Formula  Space group  Case  Theory  Remark  Hole mass (harmonic mean over directions) [m_e]
C₁₀H₆Te₂  #2  -3.6% biaxial strain in the (001) plane, other dimensions held  r²SCAN+D4+SOC  -  1.720
C4H11NO2Se  Pmn21  on the lattice of C4H11NO2S  r²SCAN+rVV10  -  1.326
GeS₁₀SiTl₄  #1  on the lattice of In4SiGeS10  r²SCAN  doubtful  0.938
O₈Sr₃V₂  #5  -1.6% biaxial strain in the (001) plane  r²SCAN  doubtful  1.915